WSSe on PdS2 was studied in r2SCAN+rVV10 with HSE06 band edges, where its conduction band lineup (top layer measured from the bottom layer) equals 0.647 eV. Within r2SCAN+rVV10 with HSE06 band edges, a ZrS$_2$/MoTe$_2$ heterobilayer (remark: unreliable, as it has next to no gap) is found to have a conduction band lineup (top layer measured from the bottom layer) of -1.12 eV. a PtTeSe/WTe$_2$ heterobilayer was studied in r2SCAN+rVV10 with HSE06 band edges, where its conduction band lineup (top layer measured from the bottom layer) equals -0.688 eV. Within r2SCAN+rVV10 with HSE06 band edges, a PtSe$_2$/PtTe$_2$ heterobilayer is found to have a conduction band lineup (top layer measured from the bottom layer) of -0.0272 eV.